First-principles data

When Zr4PdAg (P4/mmm, #123) is calculated with BLYP (remark: doubtful: it includes the strain energy of another functional's geometry), the formation energy is -0.31 eV/atom.

We ran rev-vdW-DF2 on Mg2Pb3S5 (R-3m, #166) and found that its formation energy is -0.98 eV/atom.

We ran WC on Rb3InH6 (Fm-3m, #225) and found that its formation energy is -0.08 eV/atom.

When Rb2BaThS4 (P2/m, #10) is calculated with r²SCAN+D3(BJ)-ATM+SOC, the formation energy is -2.13 eV/atom.

We ran DFT-HSE06 on NbNiSn (F-43m) and found that its formation energy is -0.21 eV/atom.

When ordered Ba0.75Sr0.25 (Fm-3m, #225) is calculated with MS2, the formation energy is 0.01 eV/atom.

When CoCu (Pm-3m, #221) is calculated with PET-OMat-S (machine-learned potential), the formation energy is 0.26 eV/atom.

We ran N12 on V6CuAg3 (Amm2, #38) and found that its formation energy is 0.18 eV/atom.